Simulation summary

Crystal  Case  Method  Shortest hydrogen-molybdenum distance [Å]  Q_Bader of solute H [e]  Change in grain boundary normal expansion with respect to the clean boundary [Å]
H solute at the Σ5(001) twist GB in bcc Mo  interstitial, 1.01 solute atoms per nm²  r²SCAN  2.06  -0.46  0.02